DFT results

With vdW-DF-cx, we obtain for MgO₆Zn₅ in Cm, monoclinic (+0.8% biaxial strain in the (001) plane) a mean electron effective mass of 0.19 electron masses.
Calculations on CoNiO₆Sm₂ in P2₁/c, monoclinic with PBE+U yield a lattice constant a of 5.337 Å, a lattice constant b of 5.567 Å, a lattice constant c of 9.286 Å and a β of the conventional cell of 125.1 °.
With PBEsol, we obtain for TiNb2Mo3N6 in P3m1 (+4.5% shear strain between [11-20] and [1-100]) a calculated band gap of 0.0 eV.
With PBE+D3(BJ), we obtain for β-GaS in P63/mmc (+1% biaxial strain in the (0001) plane) a lattice constant a of 3.642 Å, a lattice constant c of 15.37 Å, a density of 3.829 g/cm³, a mean distance to the nearest neighbour of 2.365 Å, a shortest distance from Ga to its first shell of neighbours of 2.365 Å and a longest distance from Ga to its first shell of neighbours of 2.457 Å. As measured, unstrained GaS (hP8, P63/mmc) has a = 3.585, c = 15.5 Å. As measured, unstrained GaS (hexagonal (lamellar), P63/mmc) has a density of 3.86 g/cm³.